Simulation summary

With DFT (PBEsol), we obtain for monoclinic Pd₂SiGe [P2₁/c, #14] (2/2 SL) an average bond length from Ge to its 8 closest atoms of 2.653 Å and an average bond length from Si to its 8 closest atoms of 2.575 Å.

Calculations on monoclinic Rh₂SiGe [P2₁/c, #14] (2/2 SL) with DFT (r2SCAN) yield an average bond length from Ge to its 8 closest atoms of 2.612 Å and an average bond length from Si to its 8 closest atoms of 2.511 Å.

With DFT (PBEsol), we obtain for Pt3PdGe4 [Pm] an average bond length from Ge to its 8 closest atoms of 2.684 Å.